DFT results

1. NbWMoC3 (Amm2): DFT (PBEsol) electronic DOS in a window of about ±0.2 eV centered on the Fermi energy 0.484 states/eV per atom
2. MnP-type PdSi (Pnma): DFT (LDA) electronic DOS in a window of about ±0.2 eV centered on the Fermi energy 0.272 states/eV per atom
3. fcc gold (001) surface, 8.3 Å slab: DFT (PBE) electronic DOS in a window of about ±0.2 eV centered on the Fermi energy 0.286 states/eV per atom
4. PdNiGaAs (010) surface (Pmn2_1), 5.6 Å slab: DFT (PBEsol) (remark: doubtful) electronic DOS in a window of about ±0.2 eV centered on the Fermi energy 0.470 states/eV per atom
5. Mg2AgCuAs2 (001) surface (P-4m2), 13.3 Å slab: DFT (PBE) electronic DOS in a window of about ±0.2 eV centered on the Fermi energy 0.093 states/eV per atom
6. Co3Ru (0001) surface (P6_3/mmc), 8.0 Å slab: DFT (r2SCAN) electronic DOS in a window of about ±0.2 eV centered on the Fermi energy 0.894 states/eV per atom, degree of spin polarisation around EF 0.26 %, largest local magnetic moment (spin contribution) 1.849 μB
7. hcp lithium (0001) surface (P6_3/mmc), 7.6 Å slab: rSCAN electronic DOS in a window of about ±0.2 eV centered on the Fermi energy 0.499 states/eV per atom
8. AgAl (R-3m), (11-20) surface, 8.9 Å film: DFT (PBE) electronic DOS in a window of about ±0.2 eV centered on the Fermi energy 0.417 states/eV per atom
9. Fe2CoNi (P4/mmm): DFT (PBE) electronic DOS in a window of about ±0.2 eV centered on the Fermi energy 1.130 states/eV per atom, degree of spin polarisation around EF -74.99 %, largest local magnetic moment (spin contribution) 2.656 μB
10. Mn2NiAu (P4/mmm): DFT (LDA) electronic DOS in a window of about ±0.2 eV centered on the Fermi energy 0.791 states/eV per atom, average Fermi velocity 3.878 10⁵ m/s, degree of spin polarisation around EF -61.16 %, largest local magnetic moment (spin contribution) 3.418 μB
11. L10 NiFe (110) surface, 5.2 Å slab: DFT (r2SCAN) electronic DOS in a window of about ±0.2 eV centered on the Fermi energy 0.866 states/eV per atom, degree of spin polarisation around EF -60.05 %, largest local magnetic moment (spin contribution) 3.138 μB
12. In2BP2As (100) surface (I-4m2), 7.6 Å slab: DFT (PBE) electronic DOS in a window of about ±0.2 eV centered on the Fermi energy 0.190 states/eV per atom
13. ordered Hf0.2Ti0.8N (I4/m): DFT (PBE) electronic DOS in a window of about ±0.2 eV centered on the Fermi energy 0.431 states/eV per atom
14. Nb2CN (11-20) surface (P3m1), 9.8 Å slab: DFT (PBE) electronic DOS in a window of about ±0.2 eV centered on the Fermi energy 0.555 states/eV per atom
15. AuCu2Sn (Cmcm): DFT (PBE) electronic DOS in a window of about ±0.2 eV centered on the Fermi energy 0.274 states/eV per atom
16. vanadium disilicide, (0001)-oriented film, roughly 11 Å in thickness, outermost V sites occupied by Nb: DFT (PBEsol) (remark: doubtful) electronic DOS in a window of about ±0.2 eV centered on the Fermi energy 0.720 states/eV per atom
17. ordered Hf0.75Zr0.25N (010) surface (C2/m), 8.0 Å slab: DFT (r2SCAN) electronic DOS in a window of about ±0.2 eV centered on the Fermi energy 0.497 states/eV per atom
18. ordered W0.5Mo0.5Si2 (100) surface (Cmmm), 4.6 Å slab: DFT (PBE) electronic DOS in a window of about ±0.2 eV centered on the Fermi energy 0.729 states/eV per atom
19. rock-salt hafnium nitride (Fm-3m): DFT (PBEsol) electronic DOS in a window of about ±0.2 eV centered on the Fermi energy 0.300 states/eV per atom, average Fermi velocity 11.00 10⁵ m/s
20. nickel trialuminide (P2_1/m): DFT (r2SCAN) electronic DOS in a window of about ±0.2 eV centered on the Fermi energy 0.369 states/eV per atom
21. E-phase TiNiSi (001) surface, 3.5 Å slab: DFT (r2SCAN) electronic DOS in a window of about ±0.2 eV centered on the Fermi energy 0.984 states/eV per atom
22. TiTaGe2Si2 (110) surface (F222), 8.4 Å slab: DFT (PBEsol) electronic DOS in a window of about ±0.2 eV centered on the Fermi energy 0.618 states/eV per atom
23. GaSnTe2 (P4/mmm), (110) surface, 6.1 Å film: DFT (r2SCAN) electronic DOS in a window of about ±0.2 eV centered on the Fermi energy 0.466 states/eV per atom
24. VIr3 (I4/mmm): optB88-vdW electronic DOS in a window of about ±0.2 eV centered on the Fermi energy 0.748 states/eV per atom, average Fermi velocity 4.222 10⁵ m/s